Crystal	Space group	Case	Method	Remark	Quadrupolar coupling constant CQ of ¹¹⁵In [MHz]	net spin within the atom's Voronoi cell [electrons]
InGaZnO4	P2/m	Li on Zn's site, Ga and Zn ordered in rows, charge 0, spin 1/2, about C1 symmetry, nucleus: In with 6 O at 2.14 to 2.26 Å, 3.11 Å from the atom with the most spin	r2SCAN on HSE06 geometries	-	200	-0.003
bixbyite In2O3	Ia-3	complex formed by F at an interstitial site and N substituting for O, charge -1, spin 1/2, about C1 symmetry, nucleus: In with 5 O at 2.11 to 2.24 Å and 1 N at 2.19 Å, 2.19 Å from the atom with the most spin	r2SCAN on HSE06 geometries	a lower, rearranged state exists	198	-0.004